Calculated properties

We ran DFT-LDA on IrTeBr (P3m1) and found that its C33 is 24.09 GPa, its C44 is 13.71 GPa and its Voigt-Reuss-Hill Poisson ratio ν_VRH is 0.270. We ran WC on wurtzite MgTe (P63mc) and found that its C33 is 56.09 GPa, its C44 is 9.66 GPa, its Voigt-Reuss-Hill Poisson ratio ν_VRH is 0.364, its longitudinal sound speed in the polycrystalline material is 3.675 km s⁻¹, its polycrystalline transverse sound velocity is 1.700 km s⁻¹ and its θD from elastic constants is 177.1 K. We ran DFT (PBEsol) on carbon (C) (P4_32_12) and found that its C33 is 908.5 GPa, its C44 is 486.5 GPa, its Voigt-Reuss-Hill Poisson ratio ν_VRH is 0.072, its Vickers hardness (empirical model) is 75.64 GPa, its longitudinal sound speed in the polycrystalline material is 17.38 km s⁻¹ and its polycrystalline transverse sound velocity is 11.80 km s⁻¹. Experimentally, C (cubic, Fd-3m) has a transverse speed of sound of 12.304 km/s (0 K). Experimentally, C (diamond, Fd-3m) has a Poisson's ratio of 0.07 (298 K), a Vickers hardness of 7000 kgf/mm² and a longitudinal speed of sound of 18 km/s (293 K). We ran DFT (r2SCAN) on Zr6SiP2 (P-62m) and found that its C33 is 229.6 GPa, its C44 is 90.44 GPa, its Voigt-Reuss-Hill Poisson ratio ν_VRH is 0.259, its longitudinal sound speed in the polycrystalline material is 6.328 km s⁻¹, its polycrystalline transverse sound velocity is 3.609 km s⁻¹ and its θD from elastic constants is 447.0 K. We ran SG4 on MoIr3Al2 (P4/mmm) and found that its C33 is 394.7 GPa, its C44 is 189.1 GPa, its Voigt-Reuss-Hill Poisson ratio ν_VRH is 0.261, its longitudinal sound speed in the polycrystalline material is 5.809 km s⁻¹, its polycrystalline transverse sound velocity is 3.305 km s⁻¹ and its θD from elastic constants is 456.7 K. We ran hybrid DFT (HSE06) on Ru2PtNiAl4 (P4mm) and found that its C33 is 385.5 GPa, its C44 is 104.8 GPa, its Voigt-Reuss-Hill Poisson ratio ν_VRH is 0.281, its longitudinal sound speed in the polycrystalline material is 6.175 km s⁻¹, its polycrystalline transverse sound velocity is 3.408 km s⁻¹ and its θD from elastic constants is 479.6 K. We ran HISS on Hf5Ru3 (P4/mmm) and found that its C33 is 307.8 GPa, its C44 is 98.22 GPa, its Voigt-Reuss-Hill Poisson ratio ν_VRH is 0.252, its longitudinal sound speed in the polycrystalline material is 4.832 km s⁻¹, its polycrystalline transverse sound velocity is 2.783 km s⁻¹ and its θD from elastic constants is 350.9 K. When CaLaFe4Si4 (P4/mmm) (on the lattice of CaLaFe4Ge4) is calculated with DFT (PBEsol), the C33 is 87.79 GPa, the C44 is 64.37 GPa, the Voigt-Reuss-Hill Poisson ratio ν_VRH is 0.175, the longitudinal sound speed in the polycrystalline material is 5.425 km s⁻¹, the polycrystalline transverse sound velocity is 3.406 km s⁻¹ and the θD from elastic constants is 439.8 K. When ReCu2Zn (P4/mmm) is calculated with DFT (PBEsol), the C33 is 220.2 GPa, the C44 is 108.9 GPa, the highest phonon frequency at q = 0 for the cell used in the calculation is 233.6 cm^-1, the Voigt-Reuss-Hill Poisson ratio ν_VRH is 0.364, the longitudinal sound speed in the polycrystalline material is 4.707 km s⁻¹ and the polycrystalline transverse sound velocity is 2.174 km s⁻¹. We ran DFT (PBEsol) on AgF2H (R-3m) and found that its C33 is 72.00 GPa, its C44 is 3.47 GPa, its Voigt-Reuss-Hill Poisson ratio ν_VRH is 0.469, its longitudinal sound speed in the polycrystalline material is 3.364 km s⁻¹, its polycrystalline transverse sound velocity is 0.818 km s⁻¹ and its θD from elastic constants is 116.0 K. We ran DFT (PBEsol) on Pt7Pd2 (P-62m) and found that its C33 is 473.0 GPa, its C44 is 20.14 GPa, its Voigt-Reuss-Hill Poisson ratio ν_VRH is 0.433, its longitudinal sound speed in the polycrystalline material is 4.019 km s⁻¹, its polycrystalline transverse sound velocity is 1.383 km s⁻¹ and its θD from elastic constants is 189.6 K. We ran rev-vdW-DF2 on Sb2Se2S (R3m) and found that its C33 is 41.41 GPa, its C44 is 25.95 GPa and its Voigt-Reuss-Hill Poisson ratio ν_VRH is 0.239.